First-principles data

r²SCAN run on CoMn3(0001) surface (P63/mmc), 5.8 Å film finished: E_vac − E_F = 4.42 eV
HSE06 run on Pt2Mo(100) surface (Immm), 6.9 Å film finished: E_vac − E_F = 4.91 eV
r2SCAN+SOC run on RuRh4Al5 (P4/mmm), (101) surface, 8.7 Å film finished: E_vac − E_F = 3.90 eV
r²SCAN run on ordered LaSe0.8S0.2(110) surface (I4/mmm), 12.0 Å film finished: E_vac − E_F = 2.29 eV
PBEsol run on Ni3AsS, (010) film, about 13 Å thick (on the ordered crystal's own axes), with Te for the outermost S finished: E_vac − E_F = 4.38 eV
MS1 run on CoY3(100) surface (Pnma), 10.3 Å film finished: E_vac − E_F = 2.72 eV
PBEsol run on In5Ag12Au2, (100) slab, about 13 Å thick (on the ordered crystal's own axes) finished: E_vac − E_F = 4.25 eV
optB88-vdW run on HfGe(001) surface (Fm-3m), 16.1 Å film finished: E_vac − E_F = 4.55 eV
HSE12s+SOC run on La2SbO2(101) surface (I4/mmm), 11.5 Å film (remark: doubtful) finished: E_vac − E_F = 1.95 eV
LDA run on Ti3PN(110) surface (Cmcm), 12.1 Å film finished: E_vac − E_F = 3.73 eV
HSE06 run on Y2Mo2Ge2C, (100) film, about 9 Å thick (on the ordered crystal's own axes), with W for the outermost Mo finished: E_vac − E_F = 3.54 eV
LDA run on IrRu(110) surface (I41/amd), 5.4 Å film finished: E_vac − E_F = 4.93 eV
HSEsol+SOC run on WZrGe(001) surface (Pnma), 12.4 Å film finished: E_vac − E_F = 4.34 eV
mBEEF run on Au4Ni(110) surface (I4/m), 13.4 Å film finished: E_vac − E_F = 5.24 eV
r²SCAN run on In4Ni4Ca3, (001) slab, about 8 Å thick (on the ordered crystal's own axes), with Tl for the outermost In finished: E_vac − E_F = 4.07 eV
r2SCAN+rVV10 run on NiCo4Fe5(110) surface (P4/m), 8.8 Å film finished: E_vac − E_F = 4.23 eV
HSE06 run on Ti6In2O (P-3m1), (10-10) surface, 15.2 Å film finished: E_vac − E_F = 4.14 eV
r2SCAN+SOC run on Ag3SeF2(010) surface (Immm), 10.3 Å film finished: E_vac − E_F = 5.26 eV
r2SCAN+SOC run on CuIrB(100) surface (Fdd2), 8.6 Å film finished: E_vac − E_F = 5.04 eV
HSE06 run on FeMnS3(010) surface (P21/m), 9.7 Å film (remark: doubtful) finished: E_vac − E_F = 5.61 eV
r²SCAN run on SnAg2Y2(100) surface (P4/mbm), 11.4 Å film finished: E_vac − E_F = 3.19 eV
r²SCAN run on Sn5Pt2, (10-11) slab, about 8 Å thick finished: E_vac − E_F = 4.31 eV
PBEsol run on AgCo2Ru(11-20) surface (P3m1), 7.9 Å film finished: E_vac − E_F = 4.44 eV
HSE06 run on Mg3Si2(100) surface (P43212), 5.2 Å film finished: E_vac − E_F = 3.80 eV